- reaction [Zn(C2H3N3)(H2O)5]²⁺ ⇌ [Zn(C2H2N3)(H2O)5]⁺ + H⁺ in aqueous solution, ligand, in any protonation state: 1,2,4-triazole: r²SCAN-D4/SMD//B3LYP-D4 with no outer waters and a literature proton hydration energy (remark: the same calculation in ωB97M-V/SMD missed its lab check; the method's mean absolute error on like measurements is 4.0 log units) pKa at 25 °C 7.1
- H elimination from adsorbed cyclo[CH2CH2CH2CHCH] to adsorbed cyclo[CH2CH2CHCHCH] plus adsorbed H on the Al-terminated Al3Ta(110) surface: harmonic transition-state theory on r²SCAN+rVV10//rev-vdW-DF2 (remark: the same calculation in rev-vdW-DF2 missed its lab check on barriers) log10 of the forward rate constant in s⁻¹ (200 °C) 2.8, log10 of the forward rate constant in s⁻¹ (300 °C) 4.7, log10 of the forward rate constant in s⁻¹ (400 °C) 5.9, log10 of the reaction probability per collision from the gas (300 °C) -8.5
- bixbyite In2O3, vacancy on the indium sublattice, In site in a shell of 6 O, mean radius 2.19 Å, charge states +1 and 0 with net moments of 2 μB and 1 μB respectively: HISS (remark: the same atoms are lower as another defect; the host also self-traps holes; from an extrapolated curve; such barriers missed their lab check, and real ones can be far lower) classical capture barrier from the configuration-coordinate curves (hole capture at charge 0) 0.01 eV
- step NH3* + I* → NH2* + HI* on Al3Ti(110) with Al termination: RPBE//rev-vdW-DF2 (remark: a lower minimum lies just before the saddle) activation barrier from the separately adsorbed reactants 1.53 eV
- gas-phase reaction Ti(tBu)(OMe)3 → TiH(OMe)3 + Me2C=CH2: PBE0-D3(BJ) (remark: not checked against measurements) reaction enthalpy at 298 K 115.2 kJ/mol, reaction entropy at 298 K and 1 bar 171 J/(mol K)
- 2H-S2W, hydrogen interstitial defect, 2H polytype, at the measured lattice, charge +1, atom: W with 1 H at 1.85 Å and 6 S at 2.39 to 2.44 Å, 1.9 Å from the defect: HSE06 ΔSCF on r²SCAN geometries (remark: such values missed their lab check, which had only other elements) core-level W 4f binding-energy shift (relative to the perfect crystal) 0.86 eV
- amorphous SiO2 with 4.1 OH per nm², reaction O-H* + HfCpCl3 → O-HfCl3* + CpH (HfCpCl3 = trichloro(cyclopentadienyl)hafnium) at a full inhibitor layer of (dimethylamino)trimethylsilane (bound by SiMe3(NMe2) + H* → SiC3H9* + C2H7N; 2.8 per nm²), 1.45 nm² cell, gas at 10 Pa: transition-state theory on HSE06-D3(BJ)//r²SCAN+rVV10 (remark: not checked against measurements; a higher saddle may lie on the way; one patch of a glass that a learned potential made; the slab has a lower form; with estimated vibrations) log10 of the rate constant of the reaction from the adsorbed state in s⁻¹ (250 °C) -17.1
- gas-phase ligand exchange MoO2(acac)2 + Si2H6 → MoH(O)2(acac) + CH3C(O)CHC(CH3)OSiH2SiH3, acac: acetylacetonate: PW6B95-D3(BJ)//ωB97X-D3(BJ) (remark: not checked against measurements; part of the path wasn't followed, so the barrier may be higher) activation enthalpy at 298 K (from separated reactants, singlet path) 120.1 kJ/mol
- AlH3(NMe3) adsorbed on bare NiAl(110), coverage 1.08 per nm², intact: r²SCAN+rVV10 deformation energy of the surface 0.48 eV, deformation energy of the adsorbate 0.96 eV, interaction energy of the deformed adsorbate and surface -3.75 eV, nonlocal dispersion term of the adsorption energy -0.43 eV
- cubic O3Sc2, zirconium atom occupying a scandium lattice site, substitutional site 8a, coordination number 6 with O ligands, mean bond length at the site 2.12 Å: r²SCAN with HSE06 band edges + a polaron self-interaction correction (remark: less sure for a partly filled d or f shell; a charge may not be stable; the host's gap may be too narrow; this method missed its lab check) transition level above valence band (+1/0) 4.91 eV, transition level below conduction band (+1/0) 0.78 eV
- the gas-phase reaction ZnMe(Me-amd) → ZnMe + Me-amd, Me-amd: N,N'-dimethylacetamidinato: ωB97M(2)//PBE0-D3(BJ) (remark: not checked against measurements) bond dissociation enthalpy at 298 K 367.0 kJ/mol
- clean Si(100)-p(2×2) with buckled dimers, C atom (bonded to H, O and 2 C) of intact adsorbed AlMe2(OiPr), at a coverage of 0.85/nm²: HSE06 ΔSCF on r²SCAN+rVV10 geometries (remark: not checked against measurements; at best metastable, as a reacted form is lower; less sure, as electrons probably drifted into a level that the hole pulls down) core-level C 1s binding-energy shift (relative to C bonded to H, O and 2 C in gaseous AlMe2(OiPr)) -0.06 eV
- freestanding monolayer h-BN with W substituted at the B site: HSE most stable charge with Fermi level in mid gap 0.00 e, highest stable charge 1 e, lowest stable charge -1 e
- Al [Fm-3m], Mn-O pair (Mn on Al's site and interstitial O), 108-site supercell, 3.41 Å apart, sharing 2 host neighbours, O beside 4 Al: r²SCAN magnetic moment of Mn 3.24 μB, magnetic moment of O 0.01 μB
- gas-phase dissociative electron attachment e⁻ + nHexNH2 → CH3CH2CH2CH2CH2⁻ + CH2NH2, parent molecule: hexylamine: r²SCAN-D4//ωB97X-D3(BJ) (remark: not checked against measurements) thermochemical threshold energy at 0 K 3.26 eV
- SiCl3F adsorbate on Ni-terminated δ-Ni2Si(100) (lattice axes b < a < c): detailed balance with unit sticking on optB88-vdW//rev-vdW-DF2 (remark: the same calculation in rev-vdW-DF2 missed its lab check on binding energies) log10 of the desorption rate constant in s⁻¹ (200 °C) 7.5, log10 of the desorption rate constant in s⁻¹ (300 °C) 9.1, log10 of the desorption rate constant in s⁻¹ (400 °C) 10.1